DFT results

Ag7PtZn (space group No. 44) by r2SCAN meta-GGA -> electronic density of states near the Fermi level (within about 0.4 eV) 0.244 states/eV per atom, energy of mixing ΔE_mix (reference states: PtZn8 and PtAg8, both in space group I4/mmm) -6.142 meV/atom
Al9CuMo2 (space group No. 149), neutral carbon in an interstitial position, 36-atom cell by DFT (PBEsol) -> electronic density of states near the Fermi level (within about 0.4 eV) 0.356 states/eV per atom